First-principles data

crystal & space group & case & method & result \\
\hline
IrNi$_2$PdSi$_2$ & P4mm & - & SevenNet-l3i5 (machine-learned potential) & elastic modulus C$_{44}$ 47.70 GPa; VRH Poisson's ratio 0.394; longitudinal wave speed c$_L$ in a polycrystal 5.639 km/s; polycrystalline shear wave velocity 2.362 km/s; elastic Debye temperature θ$_D$ 341.0 K \\
ordered Cd$_{0.75}$Zn$_{0.25}$Se & Amm2, no. 38 & $\mathrm{In_{Cd}}$ (site 2 of 2), 1 of 12 replaced & LDA & calculated largest gap near E$_F$ 0.205 eV; calculated gap between the highest occupied and lowest unoccupied levels 0.000 eV \\
Zr$_2$In & P6$_3$/mmc, no. 194 & $\mathrm{H_{i}}^{0}$, 36 atoms/cell & N12 & N(E) within ~0.4 eV of E$_F$ 1.017 states/eV per atom \\
Ba3SrCa2 & P4/mmm & - & PBEsol & N(E) within ~0.2 eV of E$_F$ 1.592 states/eV per atom; shear modulus (VRH average) 5.74 GPa; Young's modulus (Voigt–Reuss–Hill average) 14.79 GPa; elastic modulus C$_{11}$ 14.36 GPa; elastic modulus C$_{12}$ 10.45 GPa; elastic modulus C$_{13}$ 10.53 GPa \\
(110) LiBi$_3$O$_4$At$_2$ surface & Amm2, no. 38 & 4.0-Å-thick slab & r2SCAN+D3(BJ) & surface formation energy 0.53 J/m^2 \\
BaHfS$_3$ & Cmmm, no. 65 & vanadium substitutional on Hf, 1 of 6 replaced & r²SCAN & ΔE$_{sub}$ 2.99 eV \\
Y4AgAl3 & P4/mmm & (110) surface, 12.6 Å film & EV93 & WF 3.09 eV \\
ZrRuPdGa & I$\bar{4}$m2, no. 119 & - & PBEsol & frequency of the lowest Γ-point optical mode (negative values denote imaginary frequencies) 137.4 cm-1 \\